Computed values

single W adatom on diamond(111), with one H on each top C atom by rev-vdW-DF2 (remark: the same calculation in r2SCAN+rVV10 missed its lab check on barriers; a lower site between the capping atoms may have been missed) → hopping diffusion barrier in the easiest direction 0.005 eV
B1-phase AlN with Li occupying 4.17% and V occupying 4.17% of cation sites, relaxed lattice parameters and positions (zero stress), one Al₄₄Li₂V₂N₄₈ SQS, no configurational averaging by r2SCAN+rVV10 → effective coordination number of Al 5.9, mean bond length of Al 2.015 Å, effective coordination number of V 5.1, mean bond length of V 1.945 Å, effective coordination number of Li 5.9, mean bond length of Li 2.108 Å
BAs (F-43m, #216), extrinsic stacking fault (ESF) on (111) by LDA on r2SCAN geometries → step in an electron's potential energy across the fault (going towards the cation face) -0.057 eV
alpha-quartz SiO₂ (P3₂21, #154), Si self-interstitial (Siᵢ), charge +2, C1 symmetry, local vibrational mode: the highest of 3 found about its light atoms, mostly of atoms other than the defect's Si, in a phonon gap by PBEsol at r2SCAN's lattice (remark: its lab check passed, but had no case like this; further local modes may be missing) → harmonic wavenumber 995 cm-1